Computed values

GGA-PBE gives the point defect V_N⁰ (site 1 of 2) in beta-silicon nitride [P6_3/m] (simulation box of 28 atoms) a mean outward shift of the defect site's first shell of neighbours of -0.096 Å and a largest shift of a host atom of 0.191 Å.
GGA-PBE gives a neutral Cu-on-In antisite in CuInSe2 [P3m1] (36-atom cell) a mean outward shift of the defect site's first shell of neighbours of -0.192 Å and a largest shift of a host atom of 0.221 Å.